Q: What does r²SCAN give for La4N5Pr in Immm?
A: The volume is 18.5 Å³/atom.